1. IrCo [P3m1, No. 156]: PBEsol+SOC magnetization M 0.8 μB/atom
2. In4Ga2P3As3 [P3m1]: DFT-HSE06 calculated direct gap E_g,dir 0.773 eV, m_h* (harmonic average over directions) 0.140 m₀